DFT results

r2SCAN on HSE06 geometries run on bixbyite In2O3 (space group Ia-3), Co on In's site, charge +1, spin 1/2, on the In site with 6 O at a mean 2.18 Å, about S6 symmetry, nucleus: In with 6 O at 2.12 to 2.27 Å, 3.3 Å from the atom with the most spin, mean of 6 alike (remark: the isotropic part lacks core polarization) finished: A_iso(¹¹⁵In) = 3.74 MHz, b(¹¹⁵In) (A∥ = a + 2b) = 1.61 MHz